Calculated properties

With r2SCAN+SOC, we obtain for a neutral La_{Cu} center (4-fold site) in La2AgCu3Al4 (P-4m2) (30-atom supercell, elemental reference states) (remark: doubtful: it includes the strain energy of another functional's geometry) a formation energy E_f of 1.19 eV.